First-principles data

With r2SCAN, we obtain for an In atom (bonded to 5 O; 2.76 Å from the defect) at interstitial H (charge +1; as a hydroxyl; nearest metals In at 2.8 Å, Zn at 2.9 Å, In at 3.0 Å, Zn at 3.0 Å and In at 3.1 Å) in low-density amorphous InGaZnO₄ (5.24 g/cm³) (remark: not checked against measurements; a learned potential made the glass; includes a lasting rearrangement of the glass; without the cell's charged background, about 0.2 eV higher per unit of positive charge; with the core hole its sign may differ) an initial-state In 1s core-level shift (CLS) from the mean In binding energy in the defect-free film of -0.63 eV and an initial-state indium 1s core-electron binding energy minus that of the same atom without the defect of -0.15 eV.